Crystal  Space group  Case  Method  E_form [eV per atom]
Gd(OH)3  P63/m  -  r2SCAN+rVV10  -2.11
LaRu  #221  -  GGA-PBE  -0.02
Yb2ZrS4  #12  -  r²SCAN  -2.17
Ti3N4  #139  -  r²SCAN  -1.50
MnCuAl2  #225  spin-restricted  r²SCAN  -0.04
Ba4CaCdBi4  #23  -  r2SCAN+rVV10  -1.04
NaCo2Se2  #139  -  r²SCAN  -0.51
Al3SbTe3  #8  -  r2SCAN+rVV10  -0.32